Compound	Space group	System	Theory	Result
Ti4Co3IrGe4	Pm	-	PET-OMat-S (machine-learned potential)	bulk modulus 162 GPa
tetragonal Ba1 O6 Ta4	P4/mmm, #123	-	SevenNet-l3i5 (machine-learned potential)	average volume per atom 14 Å3/atom
SnGe3	Cmcm	(001) surface, 6.3 Å film, hydrogen-capped	PBEsol	ionization potential 4.6 eV
hexagonal As2 Au1 Ba2 Cu1(11-20) slab	P-6m2, #187	6.6 Å thick	PBEsol	ionization potential 3.5 eV
tetragonal Ge1 Hf1 Ti1(001) slab	I4/mmm, #139	7.4 Å thick	PBEsol	mean density of states in a window of roughly ±0.2 eV centred on E_F 1.095 states/eV per atom
trigonal B1 In1 P2	P3m1, #156	-	WC	mean density of states in a window of roughly ±0.4 eV centred on E_F 0.132 states/eV per atom
2H-CuAlO2	-	-	HSE06	calculated largest energy gap near the Fermi level 3.492 eV; calculated E_LUMO − E_HOMO 3.492 eV
monoclinic Pt2 S1 Se2 Te1	P21, #4	2D sheet, 2-layer slab	rVV10	cleavage energy 0.5 J m⁻²